crystal; space group; system; method; substitution energy [eV]
Ba4Ta2O9; P63/m; Mo substituting for Ta, 1 in 4; r2SCAN; 4.0